Computed values

rVV10 gives Ru substituting for Hf in 1T-HfS2 in P-3m1 (1 in 9) a total magnetic moment per cell of 2 μ_B and a maximum site-projected spin moment of 1.179 μ_B.
LDA predicts that Re substituting for Ga (site 2 of 2) in γ-GaSe in R3m (12.5% Re) (remark: doubtful: the moment doesn't fit the electron count, so bands are partly filled on this k-mesh) has a total magnetic moment per cell of 1.058 μ_B and a maximum site-projected spin moment of 0.587 μ_B.